RPBE gives bulk diffusion of P in Rh (remark: the same calculation in r2SCAN missed its lab check) an activation energy for diffusion (including any defect formation energy) of 1.90 eV.
RPBE gives N migration along the hcp Ru (112̄4)[11̄00] symmetric tilt GB (remark: the same calculation in r2SCAN missed its lab check) an activation enthalpy of diffusion in the [11̄00] direction, including any defect formation enthalpy of 1.49 eV, an activation enthalpy of diffusion in the [224̄3̄] direction, including any defect formation enthalpy of 1.18 eV, an activation energy difference relative to bulk diffusion, along the easiest direction of 0.30 eV and a Qgb,min − Q_bulk + E_seg of -1.36 eV.